{"formula": "free-standing (011) slab of monoclinic (P21/c) HfO₂ with 8 cation layers", "case": "-3% equibiaxial strain, adsorbate-free", "xc": "r2SCAN+rVV10", "remark": "not checked against measurements", "average bond length in cation layer 1 from the surface (averaged over both surfaces) [Å]": 2.051, "average bond length in cation layer 2 from the surface (averaged over both surfaces) [Å]": 2.095, "average bond length in cation layer 3 from the surface (averaged over both surfaces) [Å]": 2.112, "average bond length in cation layer 4 from the surface (averaged over both surfaces) [Å]": 2.109}
{"formula": "Al on Mo's site in a stack of monoclinic HfO2(010) between Mo(110) electrodes with 5.6 more O per nm²", "case": "electrode plane in contact with the oxide, interface 1, first shell of 9 Mo + 2 O, defect coverage 9.4×10¹³ cm⁻²", "xc": "r2SCAN meta-GGA", "remark": "one site in one model", "Al–O bond length, the shortest bond of the Al atom [Å]": 1.88, "charge state of the Al atom by Bader charge partitioning [e]": 1.68}
{"formula": "amorphous InGaZnO₄ quenched at 270 K/ps", "case": "Zn atom (bonded to 5 O at 1.99 to 2.35 Å), no defects, quench #5", "xc": "r2SCAN meta-GGA", "remark": "such values missed their lab check; a learned potential made the glass", "⁶⁷Zn NQCC (C_Q) [MHz]": 22.7, "EFG asymmetry parameter η": 0.58}
{"formula": "tmm adsorbed on Ru(10-15)", "case": "tmm: trimethylenemethane", "xc": "r2SCAN+rVV10//rev-vdW-DF2", "remark": "the same calculation in rev-vdW-DF2 missed its lab check", "ΔE_form (ref. CH₄(g) and H₂(g)) [eV]": 2.10}
{"formula": "GeAsSe", "sg": "Pnna, no. 52", "case": "interstitial ruthenium (Ruᵢ)", "xc": "HSE06 hybrid DFT", "remark": "a lower state may be missing; less sure for a partly filled d or f shell; a charge may not be stable; the guest may have taken a host atom's site; this method missed its lab check", "(-/2-) double acceptor level above the valence band [eV]": 2.02, "(-/2-) double acceptor level below the conduction band [eV]": 0.29, "(2-/3-) triple acceptor level above the valence band [eV]": 2.28, "(2-/3-) triple acceptor level below the conduction band [eV]": 0.03}
{"formula": "OH-covered Cu₂O(100) (5.6 bridging OH per nm²), a model for native Cu oxide", "case": "HfCl4 adsorbed on a full inhibitor layer of aniline (bound by aniline + OH* → C6H6N* + H2O; 4.2 per nm²), less one molecule per cell,, surface cell area 1.43 nm², p = 10 Pa", "xc": "transition-state theory on r2SCAN+rVV10", "remark": "not checked against measurements; with estimated vibrations", "log10(θ) at adsorption-desorption equilibrium for the intact molecule, 250 °C, reactions ignored": -0.2}
{"formula": "gaseous Ga(SiMe3)", "case": "name: (trimethylsilyl)gallium", "xc": "ωB97M-V//ωB97X-D3(BJ)", "remark": "not checked against measurements", "adiabatic electron affinity (AEA) [eV]": 0.45}
{"formula": "methylated amorphous SiO₂ with 2.8 Si-CH₃/nm² and 1.4 OH/nm² (model of SiOCH)", "case": "reaction O-H* + Mo(C6H6)2 → O-Mo(C6H6)(C6H6·H)*, surface cell area 1.45 nm², p = 10 Pa", "xc": "transition-state theory on optB88-vdW//r2SCAN+rVV10", "remark": "r2SCAN+rVV10 missed its lab check on sticking probabilities; a lower path may exist; one patch of a glass that a learned potential made; the slab may have a lower form", "Ea(from adsorbed state, 250 °C) in the Arrhenius rate law [eV]": 1.23, "log10 k_fwd (k_fwd in s⁻¹, adsorbed reactant) at 250 °C": 0.3, "log kb (base 10, backward reaction, s⁻¹) at 250 °C": 2.8}
{"formula": "gaseous ClO2F", "case": "name: fluorodioxochlorine", "xc": "ωB97X-D3(BJ)", "central atom–ligand distance d(Cl–O) [Å]": 1.417, "Cl–F distance [Å]": 1.673, "∠F–Cl–O [°]": 102, "θ(O–Cl–O) [°]": 114}
{"formula": "reaction Ti(N(CH3)2)(NH2)* → Ti(N(CH3)2)* + NH2* on N/Ti-terminated TiN(100)", "xc": "optB88-vdW//rev-vdW-DF2", "remark": "the same calculation in rev-vdW-DF2 missed its lab check; the saddle has no imaginary mode on a rigid slab", "forward activation barrier from the adsorbed reactant [eV]": 2.06}
{"formula": "amorphous MoO₃ with 4.1 OH/nm² (model of the native oxide on Mo)", "case": "HfCl4 adsorbed on a full inhibitor layer of (dimethylamino)trimethylsilane (bound by SiMe3(NMe2) + H* → SiC3H9* + C2H7N; 2.7 per nm²), less one molecule per cell,, 1.46 nm² periodic slab model", "xc": "transition-state theory on r2SCAN+rVV10", "remark": "not checked against measurements; one patch of a glass that a learned potential made; with estimated vibrations", "Arrhenius desorption activation energy of the intact molecule at 250 °C [eV]": 1.13, "log10 of the prefactor of molecular desorption in s⁻¹ at 250 °C": 17.0, "log10 of the first-order rate constant for molecular desorption in s⁻¹ at 150 °C": 3.5, "log10 of the first-order rate constant for molecular desorption in s⁻¹ at 250 °C": 6.1, "log10 of the first-order rate constant for molecular desorption in s⁻¹ at 350 °C": 7.9}
{"formula": "Sr-doped polar orthorhombic HfO₂ (Pca2₁) with Sr on 3.12% of cation sites and charge-compensating vacancies on 1.56% of O sites", "case": "ε = -1% (biaxial), (001) film, Hf₃₁SrO₆₃ SQS supercell, uniform P reversal along the tetragonal-mediated path", "xc": "r2SCAN+rVV10", "remark": "this method missed its lab check; the tetragonal structure is distorted; real films switch at far lower fields", "forward intrinsic coercive field (maximum-slope estimate from the switching path) [MV/cm]": 18.1, "Ec (intrinsic, max. path slope, backward) [MV/cm]": 12.0}
{"formula": "gaseous InH2(OSiMe3)", "case": "name: dihydrido(trimethylsiloxo)indium", "xc": "binary-encounter-Bethe (BEB) theory on Hartree-Fock orbitals with an ωB97M-V threshold", "remark": "not checked against measurements", "electron-impact ionisation rate coefficient for Maxwellian electrons at kT = 2 eV [m³/s]": 4e-16, "electron-impact ionisation rate coefficient for Maxwellian electrons at kT = 3 eV [m³/s]": 3.4e-15, "electron-impact ionisation rate coefficient for Maxwellian electrons at kT = 5 eV [m³/s]": 2.3e-14, "electron-impact ionisation rate coefficient for Maxwellian electrons at kT = 10 eV [m³/s]": 1.2e-13}
{"formula": "H₂S on the unpassivated (101̄0) face of wurtzite ZnO", "case": "coverage 0.75 per nm², reacted: split into SH (on Zn) and H (on O), 1 S-H bond opened", "xc": "r2SCAN+rVV10", "remark": "not checked against measurements", "reactive chemisorption energy, gas-phase reference (negative = exothermic) [eV]": -1.97}
{"formula": "monoclinic zirconia", "sg": "P2₁/c, no. 14", "case": "carbon–chlorine defect pair (C_O–Cl_O), charge +3, at a 3-fold site of O, C1 symmetry, local vibrational mode: the only one, mainly a stretch of O-C", "xc": "r2SCAN meta-GGA", "kinetic energy distribution (KED) fraction for the C atom in the defect": 0.65, "fractional contribution to the kinetic energy of the mode from one oxygen atom located 1.44 Å from the defect carbon": 0.27, "fractional contribution to the kinetic energy of the mode from one oxygen atom located 1.52 Å from the defect carbon": 0.04}
{"formula": "wurtzite Al₀.₇₅Sc₀.₂₅N with hafnium substituted on 12.5% of cation sites and a compensating cation-vacancy concentration of 4.17% of cation sites", "case": "zero external stress, random alloy modelled by one Al₂₈Sc₁₂Hf₆N₄₈ SQS, no domain walls", "xc": "r2SCAN+rVV10", "remark": "not checked against measurements", "piezoelectric stress coefficient e33 [C/m²]": 3.09, "piezoelectric stress coefficient e31 [C/m²]": -0.66, "piezoelectric stress coefficient e15 [C/m²]": -0.16, "e31,f [C/m²]": -2.67}
{"formula": "the reaction SiCH3* → CH3* + Si* on Ni-terminated δ-Ni2Si(100) (axes b < a < c)", "xc": "rev-vdW-DF2", "remark": "not checked against measurements; the surface itself rearranges", "reaction energy with each species adsorbed separately [eV]": 0.39}
{"formula": "4H-silicon carbide", "case": "iron substituting for silicon (Fe_Si), 4H polytype, charge -1, spin 5/2, on the hexagonal site of Si, about C3v symmetry, nucleus: C with 3 Si at 1.84 to 1.85 Å and 1 Fe at 2.01 Å, 2.01 Å from the atom with the most spin, mean of 3 alike", "xc": "HSE06 hybrid DFT", "¹³C Fermi contact term a [MHz]": 3.38, "¹³C anisotropic hyperfine parameter b (A∥ = a + 2b) [MHz]": 2.81, "Voronoi spin population of the atom [electrons]": 0.143, "s-orbital spin population in the atom's PAW sphere [electrons]": 0.004, "p-projected spin magnetization within the atom's PAW sphere [electrons]": 0.062}
{"formula": "one Al atom on free-standing pristine monolayer 1H-MoS2, at 2% biaxial tension", "case": "where it lands", "xc": "r2SCAN+rVV10", "Bader charge of Al [e]": 1.02, "shortest Al-S distance [Å]": 2.57, "shortest Al-Mo distance [Å]": 3.25}
{"formula": "bare C54-TiSi2(001) versus amorphous HfO2 with 6.7 OH per nm²", "case": "initial uptake of MoO2Cl2 after the inhibitor butanethiol (100 Pa; a layer with a one-molecule gap in each cell wherever it stays), precursor at 10 Pa", "xc": "transition-state theory on r2SCAN+rVV10 (no better than guessing on published processes)", "remark": "this method missed its lab check on sticking probabilities; first steps on ideal surfaces, not a film's selectivity; one patch of a glass that a learned potential made; the slab has a lower form; this approach missed its lab check on selectivity; uptake on TiSi2(001) is rough", "decimal log of the ratio of uptake rates on TiSi₂(001) and on HfO₂ at 250 °C": 0.0}
{"formula": "wurtzite Al₀.₆₇Sc₀.₃₃N with charge-compensating vacancies on 2.08% of cation sites and 2.08% of N sites", "case": "zero external stress, random alloy modelled by one Al₃₁Sc₁₆N₄₇ SQS, no domain walls", "xc": "HSE06 hybrid DFT", "elastic constant C11 [GPa]": 291, "elastic constant C12 [GPa]": 143, "elastic constant C13 [GPa]": 124, "elastic constant C33 [GPa]": 180, "elastic constant C44 [GPa]": 98}
{"formula": "amorphous In-Ga-Zn oxide (In:Ga:Zn = 4:1:1)", "case": "O atom (bonded to 2 In and 1 Ga at 1.90 to 2.19 Å), defect-free, quenched sample 2", "xc": "r2SCAN meta-GGA", "remark": "such values missed their lab check; a learned potential made the glass", "¹⁷O C_Q [MHz]": 4.49, "EFG asymmetry parameter η": 0.82}
{"formula": "gas-phase dissociative ionization e⁻ + Mo(iPrCp)H2 → MoH2 + iPrCp⁺ (rearranged) + 2 e⁻", "xc": "r2SCAN-D4//ωB97X-D3(BJ)", "remark": "not checked against measurements", "reaction threshold energy from thermochemistry at 0 K [eV]": 10.26}
{"formula": "insertion Al(CH₃)₂Cl(g) + SiH₂(g) → Al(SiH₂Cl)(CH₃)₂(g)", "xc": "transition-state theory with Eckart tunneling on r2SCAN-D4//ωB97X-D3(BJ)", "remark": "the same calculation in ωB97M-V missed its lab check on rates; in ωB97M-V at 300 °C it's limited by collisions, so only an upper bound; overstated, as the saddle lies below the reactants; may be far slower at low pressure", "log10 of the high-pressure-limit rate constant (cm³ molecule⁻¹ s⁻¹) at 100 °C": -9.3, "log10 of the high-pressure-limit rate constant (cm³ molecule⁻¹ s⁻¹) at 200 °C": -9.3, "log10 of the high-pressure-limit rate constant (cm³ molecule⁻¹ s⁻¹) at 300 °C": -9.2, "log10 of the high-pressure-limit rate constant (cm³ molecule⁻¹ s⁻¹) at 400 °C": -9.2}